Simulation summary

Formula, Space group, Functional, Average distance from K to its 6 nearest neighbors [Å]
RbK₂Br₃, "P1, triclinic", HSE, 3.377